Simulation summary

| Crystal | Symmetry | System | Functional | Remark | Surface energy [J/m2] |
|---|---|---|---|---|---|
| Hf$_3$Co$_2$Zn$_3$ | P$\bar{6}$2m, no. 189 | (10$\bar{1}$0) facet, 17.4 Å thick film | HSE06 | doubtful: it includes the strain energy of another functional's geometry | 2.33 |
| ZnGeO3 | Pnma | (001) surface, 5.0 Å film | HSE06 | - | 1.10 |
| clinopyroxene CaZnGe2O6 | C2/c | (001) surface, 10.5 Å film | HSE06 | - | 0.82 |
| VAgAl$_2$ | P4/mmm, no. 123 | (110) facet, 5.8 Å thick film | r²SCAN | doubtful | 1.48 |